Computed values

With r²SCAN+D4, we obtain for pilsenite (Bi4Te3) a magnetization M of 0.00 μB per atom.

Calculations on Ba3Cu2ScInO5Te2 [C2/m] with the study of doping limits (r²SCAN, against HSE06's band edges) yield a Fermi-level limit for hole doping, measured upward from the top of the valence band of -0.82 eV and an n-type dopability limit below the conduction-band minimum (CBM) of 1.21 eV.

Calculations on Li4BeAl6SiO8N4 [Pmn2_1] with r²SCAN+rVV10 yield a volume per atom of 9.7 Å^3/atom.

With r²SCAN+rVV10, we obtain for Rb2CdZnH2Te2 [P21/m] a magnetization M of 0.00 μB per atom.

With r²SCAN+rVV10, we obtain for the (11-20) surface of Na2TaNbTe4 [P-6m2] a surface energy σ of 0.81 J m-2.

Calculations on SrAl2S4 [Cccm] with r2SCAN yield a formation energy from the elements of -0.94 eV per atom.

With r²SCAN (on a learned potential's structures, which DFT didn't relax again where its forces were small, with any size correction from that potential's own relaxations), we obtain for Ba2InAlO5 [I4/mmm] (ion: O, by: vacancy, directions: 1) a migration energy for vacancy-mediated O diffusion along the most favorable pathway of 2.27 eV.

Calculations on scheelite-type RbReO4 with HSE06 yield a calculated lowest direct bandgap of 5.78 eV.

Calculations on ZrPdSi [Pnma] with r2SCAN yield a shear elastic modulus of 98 GPa and a Young's modulus of 247 GPa.

With r²SCAN+D4, we obtain for Ti4Sb7Se17 [P-1] a density ρ of 5.33 g/cm³, a signed distance to the hull of all other phases (positive above) of 50 meV atom⁻¹ and a DOS(EF) of 0.21 per eV per atom.

With r2SCAN, we obtain for SrZr(PO4)2 [P-1] a shear elastic modulus of 47 GPa and a Young's modulus of 116 GPa.

With r2SCAN, we obtain for the (10-1) facet of Zr4Ni2In5 [P2/m] (no spin) a surface energy σ of 1.15 J m-2.